{"formula": "vacuum-separated HfO2 (001) slab containing 6 cation planes and constructed from the tetragonal structure (space group P42/nmc)", "case": "indexed on a 3.6 × 3.6 × 5.2 Å cell, 1×2 cell, bare", "xc": "HSE06 on r2SCAN+rVV10 geometries", "remark": "not checked against measurements", "energy of the crystal that it was cut from relative to the bulk monoclinic (P21/c) phase [meV per cation]": 154.7}
{"formula": "Pbcn ZrO2 (100) slab in vacuum (6 cation layers)", "case": "indexed on a 5.0 × 5.6 × 5.2 Å cell, with 2 H2O taken up on each face per 29 Å² cell", "xc": "LDA on r2SCAN+rVV10 geometries", "remark": "not checked against measurements", "energy of the crystal that it was cut from relative to the bulk monoclinic (P21/c) phase [meV per cation]": 198.1}
{"formula": "Pca2_1 Hf0.5Zr0.5O2 (111) slab in vacuum (5 cation layers)", "case": "polar axis c, Hf and Zr in alternate planes, with 1 × (O replaced by 2 Cl) on each face per 45 Å² cell", "xc": "LDA on r2SCAN+rVV10 geometries", "remark": "not checked against measurements", "energy of the crystal that it was cut from relative to the bulk monoclinic (P21/c) phase [meV per cation]": 43.3}